Calculated properties

[PBE+D3(BJ)] PtSSe3Ti (P3m1, trigonal): enthalpy of formation = -0.78 eV per atom
[RPBE] Ag4COTe6 (P-62m, hexagonal) (remark: doubtful: it includes the strain energy of another functional's geometry): enthalpy of formation = 0.23 eV per atom
[PBEsol] ordered In0.4Ga0.4Al0.2N (I-4m2, tetragonal): enthalpy of formation = -0.47 eV per atom
[r2SCAN] CN2NbW2 (Cm, monoclinic), Cm chemical order, 44% hetero-pairs: enthalpy of formation = -0.50 eV per atom